Sr2PaH8 [Immm] by HSE06 => theoretical least direct gap 1.33 eV